Calculated properties

When the (010) facet of gamma-yttrium disilicate (10.8 Å film) is calculated with rev-vdW-DF2, the EA is 2.66 eV. When N3Sc2Y [C2/m, No. 12] is calculated with PBEsol, the lattice constant a is 5.656 Å, the cell parameter along the b axis is 9.777 Å and the c is 3.250 Å. When a sheet of TaS2 [R-3m] (4 layers) is calculated with r²SCAN, the average DOS within approximately ±0.2 eV of the Fermi level is 0.467 states/eV per atom. We ran PBE on the (11-20) facet of LiBC (lithium borocarbide) [P6_3/mmc, No. 194] (6.9 Å film) and found that its average distance from each atom to its closest neighbor is 1.732 Å, its vertical distance between the film's topmost and bottommost nuclei is 6.210 Å and its closest atom–atom distance is 1.403 Å. We ran r²SCAN on high quartz (silica) and found that its calculated band gap Eg is 6.29 eV. When SiO2 (phase not stated) is measured, the band gap is 8.95 eV. We ran PBEsol on the (110) facet of NaCl-type cesium fluoride (10.5 Å film) and found that its ionization potential (IP) is 5.19 eV. When Ge3In4O14Si [R-3m, No. 166] is calculated with PBE, the calculated band gap Eg is 1.15 eV. We ran PBE on BN (boron nitride) [I-4m2, No. 119] (under -2% of biaxial strain in the (001) plane) and found that its calculated largest eigenvalue gap in the neighborhood of the Fermi level is 4.235 eV and its calculated HOMO-LUMO gap is 4.235 eV. When unstrained BN (phase not stated) is measured, the band gap is 6.4 eV (300 K, indirect). When B substituting for C (next to 2 Cr, 3 Ti and 1 V) in Ti4VCrC4 [P-1] (1 in 12) is calculated with LDA, the average DOS within approximately ±0.4 eV of the Fermi level is 0.553 states/eV per atom. When substitutional phosphorus on the nitrogen site in rock-salt zirconium nitride (1 in 16) is calculated with SevenNet-0 (machine-learned potential), the substitutional energy is 2.51 eV. When MgS2SeZn2 [P3m1, No. 156] is calculated with PET-OMAD-S (machine-learned potential), the V/N is 21.3 Å3/atom. When a neutral vacant oxygen site in Cd3O4Zn [P-43m, No. 215] (32-atom cell, from the pure elements) is calculated with RPBE (remark: doubtful: it includes the strain energy of another functional's geometry), the defect formation energy is 1.98 eV. We ran MACE-MPA-0 (machine-learned potential) on C3Li2N3NaO3 [Cm, No. 8] and found that its incompressibility is 26 GPa. We ran r2SCAN+D3(BJ) on MoReS3Se [Pm, No. 6] and found that its formation energy is -0.67 eV/atom. When CdO4Zn3 [P-43m, No. 215] is calculated with WC, the formation energy is -1.40 eV/atom. When the (001) surface of ZrTi2N3 [Immm] (4.6 Å film) is calculated with LDA, the WF is 3.90 eV. We ran optB88-vdW on a sheet of GaInSeTe [Cm, No. 8] (2 layers) and found that its hole effective mass (harmonic mean over directions) is 1.685 m_e. We ran PBEsol on CdS3SeZn3 [Pm, No. 6] (under +1% of biaxial strain in the (001) plane (on the ordered crystal's own axes)) and found that its lattice constant a is 6.501 Å, its cell parameter along the b axis is 3.942 Å and its c is 6.729 Å. We ran r²SCAN on substitutional yttrium on the thorium site in Si2Tc2Th [I4/mmm, No. 139] (under +1.6% of biaxial strain in the (001) plane (on the ordered crystal's own axes), 1 in 5) and found that its average DOS within approximately ±0.4 eV of the Fermi level is 0.824 states/eV per atom. We ran PBE+D3(BJ) on a neutral titanium self-interstitial in beta-titanium trichloride [P6_3/mcm, No. 193] (24-atom cell) and found that its largest host-atom relaxation distance is 0.192 Å. We ran r²SCAN on SSeSn [Imma, No. 74] and found that its formation energy is -0.46 eV/atom. We ran PET-OMat-S (machine-learned potential) on AlIn5P6 [Pm, No. 6] and found that its formation energy is -0.29 eV/atom. We ran LDA on AlN (aluminum nitride) and found that its calculated largest eigenvalue gap in the neighborhood of the Fermi level is 4.152 eV and its calculated HOMO-LUMO gap is 4.152 eV. In experiments on it, the band gap is 6.0 eV (hexagonal). When a (10-10) film of PdTe2 (about 10 Å thick) is calculated with r²SCAN (remark: doubtful), the average DOS within approximately ±0.2 eV of the Fermi level is 0.250 states/eV per atom. We ran PBEsol on hexagonal sodium bismuthide [P6_3/mmc, No. 194] and found that its formation energy is -0.30 eV/atom. As measured, it has a formation enthalpy of -45.5 kcal/mol (hexagonal, 298 K). When the (10-10) facet of Pb3STe2 [P-3m1, No. 164] (15.6 Å film) is calculated with PBEsol (remark: doubtful: it includes the strain energy of another functional's geometry), the E_surf is 0.41 J m⁻². When CuYOS [R3m] is calculated with r²SCAN, the calculated lowest direct band-gap energy E_dir is 1.333 eV. When CrMo2O12W [P4, No. 75] is calculated with r²SCAN (remark: doubtful: it includes the strain energy of another functional's geometry), the ΔH_mix relative to WMoO6 (P4cc) and CrMoO6 (P4cc) is 23.88 meV/atom. When Ga3O6Sc [R-3, No. 148] is calculated with PBEsol (remark: doubtful), the hole effective mass (harmonic mean over directions) is 2.239 m_e. When the (10-10) surface of hcp Ag [P63/mmc] (9.9 Å film) is calculated with PBE (remark: doubtful: it includes the strain energy of another functional's geometry), the E_surf is 0.74 J m⁻². As measured, Ag (Fm-3m) has a mean surface energy of 1.14 J/m². We ran PBEsol on Al5Ni2 [C2/m, No. 12] and found that its average DOS within approximately ±0.4 eV of the Fermi level is 0.344 states/eV per atom. When the (001) surface of Au3Cd2 [C2/m] (9.5 Å film) is calculated with revPBE, the WF is 4.20 eV.